Calculated properties

RPBE//rev-vdW-DF2 run on dissociation of adsorbed Si2H6 into adsorbed SiH3SiH2 and H on Cl-precovered Rh(211) (5.6 Cl atoms per nm²), supercell area of 1.07 nm² (remark: not checked against measurements; an adsorbed state may be short-lived; only a state on top of the layer, and a chemisorbed one may have been missed; it may split as it lands; a bond is so stretched that an adsorbate may be little more than its pieces) finished: reaction energy at infinite separation of the adsorbed species = -0.99 eV
DFT (r2SCAN) run on In-Zn-O in the amorphous phase (In:Zn at. ratio 2:1), Zn atom (bonded to 4 O; 3.98 Å from the defect) at interstitial H (charge +1; as a hydroxyl; nearest metals In at 2.6 Å, In at 2.7 Å, In at 3.0 Å, In at 3.1 Å and In at 3.1 Å) (remark: not checked against measurements; a learned potential made the glass; includes a lasting rearrangement of the glass; without the cell's charged background, about 0.2 eV higher per unit of positive charge; with the core hole its sign may differ) finished: initial-state zinc 1s core-electron binding energy minus its mean value in the film without defects = -0.34 eV, initial-state Zn 1s core-level binding energy shift relative to the same atom in the defect-free structure = 0.13 eV